DFT results

A suspended (001)-oriented film, 1.14 nm in thickness, of P1 Ta1 (I4_1md) (8-atomic-layer asymmetric slab, ordered O adsorption on the Ta-terminated top side at 9 × 10¹⁴ atoms/cm², 300 K, conduction along the high-conductance in-plane <100> axis) was studied in PBEsol + non-self-consistent spin-orbit coupling on rescaled r2SCAN geometries (remark: not checked against measurements; for the clean film: functionals differ widely on its moments), where its ratio to the clean film's ballistic conductance (along the same crystal direction) equals 0.747.